compound  symmetry  system  functional  remark  result
hafnia (HfO₂)  Pca2₁  Al-Ta pair (Al_Hf–Ta_Hf), charge +1, spin 1/2, about C1 symmetry, nucleus: O with 1 Al at 1.95 Å and 2 Hf at 2.33 to 2.46 Å, with the most spin  r2SCAN on HSE06 geometries  the electron may be partly the host's own; in a test radical the isotropic part was over 25% off the all-electron value  isotropic ¹⁷O hyperfine coupling a -89.8 MHz; axial ¹⁷O hyperfine coupling b (A∥ = a + 2b) -109 MHz
alpha-Al2O3  R-3c  F on O's site next to Y on Al's site, charge 0, spin 1/2, about C1 symmetry, nucleus: O with 3 Al at 1.77 to 1.91 Å and 1 Y at 2.22 Å, 2.22 Å from the atom with the most spin  DD-PBE0 on HSE06 geometries  this charge is never the stable one  isotropic ¹⁷O hyperfine coupling a -57.5 MHz; axial ¹⁷O hyperfine coupling b (A∥ = a + 2b) -8.00 MHz; quadrupole coupling eQVzz/h of ¹⁷O 2.71 MHz; net spin on the atom (in its Voronoi cell) 0.070 electrons
HfZrO4  Pc  Mg on Hf's site next to a vacancy of O, polar orthorhombic phase, Hf and Zr in alternate (001) planes, charge -1, spin 1/2, on the O site with 2 Hf and 1 Zr at a mean 2.11 Å, about C1 symmetry, nucleus: O with 2 Hf at 2.09 to 2.33 Å and 2 Zr at 2.16 to 2.23 Å, 2.23 Å from the atom with the most spin  PBEsol on HSE06 geometries  -  isotropic ¹⁷O hyperfine coupling a -10.7 MHz; axial ¹⁷O hyperfine coupling b (A∥ = a + 2b) -3.85 MHz; quadrupole coupling eQVzz/h of ¹⁷O -1.05 MHz; net spin on the atom (in its Voronoi cell) 0.066 electrons